Computed values

At the perturbation theory (r2SCAN) level, chalcopyrite copper aluminum telluride (temperature: 600, bands: hse06, carriers: holes, doping: 19) shows an electronic contribution to the dielectric constant as entered in AMSET of 8.6. According to perturbation theory (r2SCAN), BiIn3S6 [P21/m, monoclinic] has an electronic contribution to the dielectric constant as entered in AMSET of 8.4. At the perturbation theory (r2SCAN) level, SrBi2Te4 [R-3m, rhombohedral] shows an electronic contribution to the dielectric constant as entered in AMSET of 12.6. According to perturbation theory (r2SCAN), AgCuZnSiSe4 [I-4, tetragonal] has an electronic contribution to the dielectric constant as entered in AMSET of 8.0. According to perturbation theory (r2SCAN), Sb2TeS2 [C2/m] has an electronic contribution to the dielectric constant as entered in AMSET of 11.2. At the perturbation theory (r2SCAN) level, Ag2ZnGeS4 [Pc, monoclinic] (temperature: 600, bands: hse06, carriers: electrons, doping: 19) shows an electronic contribution to the dielectric constant as entered in AMSET of 6.3. At the perturbation theory (r2SCAN) level, K2PtS2 [Immm, orthorhombic] (temperature: 600, bands: hse06, carriers: electrons, doping: 19) shows an electronic contribution to the dielectric constant as entered in AMSET of 5.0. At the perturbation theory (r2SCAN) level, Ag2MgSiS4 [I-42m, tetragonal] shows an electronic contribution to the dielectric constant as entered in AMSET of 5.3.